| Crystal | Space group | Method | Result |
|---|---|---|---|
| magnesium zinc telluride (Mg₂Zn₅Te₇) | I4̄m2 | r2SCAN | volumetric mass density 5.01 g/cc; decomposition energy (negative if stable) 13 meV atom⁻¹; crystal binding energy relative to isolated atoms 2.60 eV/atom |
| barium chromium aluminum phosphide (BaCrAlP₂) | P4₂/mmc | r2SCAN | volumetric mass density 4.38 g/cc; decomposition energy (negative if stable) 39 meV atom⁻¹; crystal binding energy relative to isolated atoms 4.04 eV/atom |
| H4 N1 P1 | P4₁ | r2SCAN+D4 | volumetric mass density 1.16 g/cc; decomposition energy (negative if stable) 39 meV atom⁻¹ |
| manganese iron boride (MnFeB₂) | P2₁/m | r2SCAN | volumetric mass density 6.67 g/cc; decomposition energy (negative if stable) 23 meV atom⁻¹; crystal binding energy relative to isolated atoms 5.43 eV/atom; DOS at the Fermi level 0.41 per eV per atom |